Calculated properties

We ran rev-vdW-DF2 on TaMoTe4 (P-6m2) (-2.4% biaxial strain in the (0001) plane) and found that its strain normal to the (0001) plane is 1.438 %. When aluminum monophosphide (Fm3̄m, #225) (cell parameters taken from AlAs) is calculated with DFT-PBE (remark: without LO-TO splitting), the top optical phonon is 82 cm-1. Experiment gives unstrained AlP (zincblende, F-43m) a zone-centre TO phonon of 439.4 cm⁻¹ (single crystal).